Nd2SiO4Se (Pbcm): calculated and measured properties

### Density
| source | value | notes |
|---|---|---|
| DFT-r2SCAN | 6.18 g/cm³ | calculated |
| expt. | 6.246 g/cm³ | orthorhombic, 111 K, calculated from X-ray cell |